MnAl2O4 spinel in Fd-3m, -2.4% biaxial strain in the (001) plane, other dimensions held / rigid-ion Morse (force field) / energy relative to the unstrained cell 14.99 meV/atom / mean in-plane stress, positive in tension -10.85 GPa
CuPt-ordered GaAlAs2 in R3m, #160, uniaxially strained by +1.5% along [0001] / GFN1-xTB (tight binding) / energy relative to the unstrained cell 1.510 meV/atom / uniaxial stress, positive in tension 1.401 GPa
EuSrTi2O6 in I-42m, #121, under biaxial strain of +1% in the (100) plane / MACE-MPA-0 (machine-learned potential) / energy relative to the unstrained cell 2.565 meV/atom / mean in-plane stress, positive in tension 3.314 GPa
zinc-blende InP, uniaxial strain ∥ [110]: -3%, transverse dimensions constant / GFN1-xTB (tight binding) / energy relative to the unstrained cell 8.262 meV/atom / uniaxial stress, positive in tension -3.383 GPa
Cs2CuNbSe4 in Fddd, #70, uniaxial strain ∥ [001]: +4.5%, transverse dimensions constant / PBEsol / energy relative to the unstrained cell 3.777 meV/atom / uniaxial stress, positive in tension 0.839 GPa
BiNbTe4 in Imma, #74, under biaxial strain of -1% in the (010) plane / r2SCAN / energy relative to the unstrained cell 0.994 meV/atom / mean in-plane stress, positive in tension -0.433 GPa
HgZn4S3Se2 in Cm, #8, under biaxial strain of +2% in the (0001) plane / PBEsol / energy relative to the unstrained cell 6.082 meV/atom / mean in-plane stress, positive in tension 2.303 GPa
Bi3TeSe2 in P-3m1, #164, under biaxial strain of +3% in the (0001) plane / PBE+D3(BJ) / energy relative to the unstrained cell 11.30 meV/atom / mean in-plane stress, positive in tension 1.998 GPa
AlSc3O6 in R3, #146, uniaxial strain ∥ [0001]: +3%, transverse dimensions constant / PET-MAD-S 1.6 (machine-learned potential) / energy relative to the unstrained cell 8.462 meV/atom / uniaxial stress, positive in tension 8.232 GPa
Al4TeSe2S in P3m1, #156, uniaxially strained by +1.6% along [1-100] / SevenNet-l3i5+D3(BJ) (machine-learned potential) / energy relative to the unstrained cell 1.261 meV/atom / uniaxial stress, positive in tension 0.968 GPa
W3TlO9 in P6mm, #183, under biaxial strain of -2.4% in the (10-10) plane / PET-OMat-S (machine-learned potential) / energy relative to the unstrained cell 23.61 meV/atom / mean in-plane stress, positive in tension -11.24 GPa
Si6GeSn5 in Cm, #8, under +4.5% shear between [010] and [001] / LDA / energy relative to the unstrained cell 4.208 meV/atom / shear stress 1.133 GPa